When KBa4Sr3Bi3Te3 [P21/m] is calculated with r2SCAN+rVV10, the shear modulus is 15 GPa and the Young's modulus is 37 GPa.
We ran BEEF-vdW on tetragonal Ti2Fe4AlSb [P4/mmm] and found that its calculated band gap is 0.27 eV.